* Mo3PtS4Te4 in P2/m: rev-vdW-DF2 atomic volume 25 Å³ per atom